Simulation summary

At the PBE0-D3(BJ) level, gaseous TeH(CF3) shows a molecular dipole moment of 1.58 D, an energy of the highest occupied molecular orbital of -7.04 eV, a computed frontier orbital energy gap of 5.39 eV, a zero-point vibrational correction of 53.5 kJ mol⁻¹, an absolute entropy at 298 K (standard state) of 333 J/(mol K) and a strongest infrared absorption peak, harmonic wavenumber of 1112 cm^-1.
According to PBE0-D3(BJ), gaseous HfMeCl3 has a molecular dipole moment of 1.14 D, an energy of the highest occupied molecular orbital of -8.65 eV, a computed frontier orbital energy gap of 6.94 eV, a zero-point vibrational correction of 99.2 kJ mol⁻¹, an absolute entropy at 298 K (standard state) of 393 J/(mol K) and a strongest infrared absorption peak, harmonic wavenumber of 385 cm^-1.
At the ωB97M-V without VV10//ωB97X-D3(BJ) level, gaseous BiMe (name: methylbismuth) shows a dipole moment μ of 0.20 D.
According to PBE0-D3(BJ), gaseous [La(vinyl)3]2 has a molecular dipole moment of 0.37 D, an energy of the highest occupied molecular orbital of -6.23 eV, a computed frontier orbital energy gap of 4.68 eV, a zero-point vibrational correction of 634.9 kJ mol⁻¹, an absolute entropy at 298 K (standard state) of 686 J/(mol K) and a strongest infrared absorption peak, harmonic wavenumber of 434 cm^-1.
At the ωB97M-V without VV10//ωB97X-D3(BJ) level, gaseous StBu (name: tert-butanethiyl radical) shows a dipole moment μ of 1.82 D.
According to PBE0-D3(BJ), gaseous Zn(iBu)Cl has a molecular dipole moment of 3.10 D, an energy of the highest occupied molecular orbital of -7.95 eV, a computed frontier orbital energy gap of 7.38 eV, a zero-point vibrational correction of 321.4 kJ mol⁻¹, an absolute entropy at 298 K (standard state) of 383 J/(mol K) and a strongest infrared absorption peak, harmonic wavenumber of 3095 cm^-1.
At the scalar-relativistic r2SCAN level, the isolated neutral Ti–Cu diatomic system (lowest state found, a positive value means Cu is the positive end of the dipole) shows a μ at 1.1 Å separation of -5.12 D, a μ at 1.2 Å separation of -4.87 D, a μ at 1.3 Å separation of -4.69 D, a μ at 1.4 Å separation of -4.60 D, a μ at 1.5 Å separation of -4.52 D and a μ at 1.6 Å separation of -4.39 D.
At the ωB97X-D3(BJ) level, gaseous SiH3SiH2Br shows a μ of 1.51 D.